Calculated properties

Task: estimate the MACE-MPA-0 (machine-learned potential) result for NaSr2InBr6 in R3.
Answer: enthalpy of formation -1.87 eV/atom

Task: estimate the HSE06 result for SnBi$_{2}$CaO$_{6}$ in R3 (uniaxial strain ∥ [11$\bar{2}$0]: +0.5%).
Answer: theoretical smallest valence-to-conduction band gap at the same k-point 4.401 eV